crystal	symmetry	functional	PBEsol Reuss bulk modulus K_R at room temperature [GPa]
double perovskite Ba2DyTaO6	I4/m	PBEsol, Reuss's bound at 300 K	141
LaYB4C4	P4/m	PBEsol, Reuss's bound at 300 K	150.7